When CrIr3 (Pm-3m, cubic) is calculated with vdW-DF2, the net spin moment is 0.3 μB/atom. We ran r2SCAN on BiCrO3 (R3c, rhombohedral) and found that its net spin moment is 0.0 μB/atom. Experiment gives BiCrO3 (C2/c) a saturation moment per atom of 0.01 μB (in a saturating field, approximate weak net moment of antiferromagnet, below 120 K). When CoNiRh2 (I-4m2, tetragonal) (at the lattice parameters of CoRh2Pt) is calculated with rMS-RPBEl, the net spin moment is 1.1 μB/atom. When Cu2MnSnTeSe3 (Cm) is calculated with r2SCAN, the net spin moment is 0.6 μB/atom. We ran TPSS on Heusler Co2MnGa (Fm-3m) (+2% biaxial strain in the (111) plane) and found that its net spin moment is 1.0 μB/atom. Experimentally, unstrained Co2MnGa (cubic Heusler, Fm-3m) has a saturation moment per atom of 1.01 μB. We ran r2SCAN on Fe3MnNi2Pt6 (C2/m, monoclinic) (remark: not the ground state) and found that its net spin moment is 1.5 μB/atom. We ran HSE06 on Co2IrLa (R-3m, rhombohedral) (at the lattice parameters of LaFeCo2) and found that its net spin moment is 1.0 μB/atom. We ran HISS on Mg2NbO6Ti (R3, rhombohedral) and found that its net spin moment is 0.1 μB/atom.